Computed values

Crystal	Symmetry	Theory	Surface energy [J/m²]
(110) ordered Ga0.25Al0.75As surface	P-43m, cubic	r²SCAN	0.8